First-principles data

BaCa2F6 (space group P-3m1), (10-10) surface, 7.0 Å film | HSE06@PBE | calculated minimum direct energy gap: 7.953 eV
trigonal tellurium (space group P3221), neutral Te vacancy, periodic cell with 27 atoms | rev-vdW-DF2 | average displacement of first-nearest-neighbor atoms away from the defect site: -0.394 Å | maximum atomic displacement in the host lattice: 0.414 Å
MnP-type tungsten phosphide | r2SCAN+rVV10 | density of electronic states g(E) within roughly 0.2 eV on either side of the Fermi level: 0.368 states/eV per atom
PdCrO2 (space group C2/m), neutral O vacancy, 32-atom cell | r²SCAN | density of electronic states g(E) within roughly 0.4 eV on either side of the Fermi level: 0.181 states/eV per atom | total magnetic moment per cell: 0.051 μ_B | maximum local spin moment: 2.257 μ_B
InGaS2 (space group R3m), sheet, 4 layers | PBE+D3 (remark: doubtful) | EA: 4.35 eV
ordered Zr0.25Ti0.75O2 (space group Cmmm), Bi at the Ti position (site 1 of 2), 1/6 substitution | GGA-PBEsol (remark: doubtful) | calculated largest E_g near the Fermi energy: 0.644 eV
NiCu4 (space group C2/m), (100) slab, 10.7 Å thick film | LDA | mean nearest-neighbor separation: 2.429 Å | film thickness (nucleus to nucleus): 9.774 Å | shortest interatomic distance: 2.396 Å
δ-TiH2 (space group Fm-3m), (111) surface, 12.8 Å film | GGA-PBEsol | work function: 4.25 eV
Sc2In2AlN5 (space group Imm2), (010) slab, 6.8 Å thick film | optB88-vdW (remark: doubtful: it includes the strain energy of another functional's geometry) | surface energy γ: 1.09 J m⁻²
NbW2CrP2 (space group P4mm) | r²SCAN | density of electronic states g(E) within roughly 0.2 eV on either side of the Fermi level: 0.466 states/eV per atom
zirconium germanate (ZrGeO4), (001) slab, ~10 Å thick | AM05 | ionization potential: 7.26 eV
CuAgBr2 (space group P-4m2) | GFN1-xTB (tight binding) | average volume per atom: 27.8 Å³/atom
InAlO3 (space group P63/mmc), (10-10) slab, 8.5 Å thick film | PBE+D3 | EA: 4.29 eV
TiAg3 (space group Imm2) | PET-MAD-S 1.6 (machine-learned potential) | isotropic shear modulus μ (Hill approximation): 31.36 GPa | Young's modulus (Voigt–Reuss–Hill average): 85.25 GPa | highest Γ-point phonon frequency of the simulation cell: 202.1 cm-1 | Poisson's ratio (Hill): 0.359 | isotropic aggregate V_P: 3.969 km s⁻¹ | speed of sound (shear waves, polycrystal): 1.860 km s⁻¹
LaFeSi (space group P4/nmm), neutral C interstitial defect, periodic cell with 24 atoms | GGA-PBE | maximum atomic displacement in the host lattice: 0.229 Å
Hg5S4Se (space group I-4m2), (100) surface, 4.2 Å film | GGA-PBEsol | EA: 4.32 eV
Sc2InGa3Al6P12 (space group P1) | GFN1-xTB (tight binding) | average volume per atom: 21.7 Å³/atom
LiAg3 (space group Fm-3m) | GGA-PBE | density of electronic states g(E) within roughly 0.4 eV on either side of the Fermi level: 0.284 states/eV per atom | highest Γ-point phonon frequency of the simulation cell: 289.7 cm-1
V4Sn3GeH4 (space group P-6m2) | GGA-PBE | density of electronic states g(E) within roughly 0.4 eV on either side of the Fermi level: 0.751 states/eV per atom | enthalpy of mixing ΔH_mix from the P-6m2 end members VSnH and VGeH: 22.18 meV atom⁻¹
GeSi2N4 (space group P21/m) | HSE | calculated largest E_g near the Fermi energy: 5.141 eV | calculated ε(lowest unoccupied) − ε(highest occupied): 5.141 eV
TaRu3 (space group Pm-3m), (111) slab, 4.5 Å thick film | GGA-PBEsol | work function: 4.80 eV
B2 CoGa (space group Pm-3m), (110) slab, 12.2 Å thick film | GGA-PBE | density of electronic states g(E) within roughly 0.2 eV on either side of the Fermi level: 0.599 states/eV per atom
AlVC2 (space group R3m) | GGA-PBEsol | average volume per atom: 11.7 Å³/atom
MgY2C2 (space group P-6m2), (11-20) slab, 3.7 Å thick film | GGA-PBEsol | calculated VBM–CBM gap: 0.00 eV
CoAl2 (space group P-3m1), (11-20) slab, 6.9 Å thick film | GGA-PBEsol | surface energy γ: 1.77 J m⁻²
NiAg (space group P-6m2), (11-20) slab, 6.7 Å thick film | GGA-PBEsol (remark: doubtful) | density of electronic states g(E) within roughly 0.2 eV on either side of the Fermi level: 1.214 states/eV per atom | maximum local spin moment: 0.583 μ_B
zirconium trialuminide (ZrAl3) (space group C2/m), Ta at the Zr position, 1/8 substitution | PET-OMAD-S (machine-learned potential) | substitution energy: 1.09 eV
L12 ScPt3 (space group Pm-3m), neutral N interstitial defect, periodic cell with 32 atoms | GGA-PBE | maximum atomic displacement in the host lattice: 0.130 Å
Ag3In (space group P-3m1), (10-10) slab, 7.8 Å thick film | LDA | work function: 4.49 eV
NaAgO (space group F-43m), (110) slab, 3.9 Å thick film | GGA-PBEsol | surface energy γ: 0.35 J m⁻²
ordered Ga0.2Al0.8As (space group Cm), Pb at the Al position (site 4 of 4), 1/20 substitution | RPBE (remark: doubtful: the moment doesn't fit the electron count, so bands are partly filled on this k-mesh) | calculated largest E_g near the Fermi energy: 1.025 eV | calculated ε(lowest unoccupied) − ε(highest occupied): 0.000 eV
GaNbO4 (space group Cmmm), (010) surface, 6.7 Å film | GGA-PBE (remark: doubtful: it includes the strain energy of another functional's geometry) | surface energy γ: 0.07 J m⁻²